First-principles data

Formula & Symmetry & System & Functional & Total magnetic moment per atom [μ_B/atom] \\
\hline
(101)-oriented O5 S2 Sm2 Ti2 surface & I4/mmm, #139 & 3.7 Å film & r2SCAN meta-GGA & 0.91 \\